Computed values

[PET-OMat-S (machine-learned potential)] MgCd2HgS4 [I-42m], -0.5% biaxial strain in the (001) plane: volume = 25.4 Å^3/atom
[r2SCAN] hexagonal BaPd2 [P6/mmm]: second-order elastic constant C13 = 33.28 GPa, second-order elastic constant C33 = 72.98 GPa, second-order elastic constant C44 = 17.52 GPa, Hill-averaged Poisson ratio = 0.340, longitudinal acoustic velocity (polycrystalline average) = 3.459 km s⁻¹, shear sound speed (polycrystalline) = 1.705 km s⁻¹